First-principles data

formula	space group	case	functional	remark	transition level above valence band (0/-1) [eV]	transition level below conduction band (0/-1) [eV]	lab value
β-silicon nitride	P63/m, hexagonal	H–B complex (H_i–B_Si), total spin moment of 0 μB in the 0 charge state and 1 μB in the -1 charge state, with a metastable structure in the 0 charge state	HISS	one charge is never the lowest (negative U); this method missed its lab check	5.34	1.28	-
beta-silicon carbide	-	Si-site Al (Al_Si)	r2SCAN with HSE06 band edges + a hydrogenic model with r2SCAN's band mass	this method missed its lab check	0.18	2.05	SiC (3C, F-43m): defect level above the valence band 200 meV (for Al, acceptor, approximate value, Hall effect)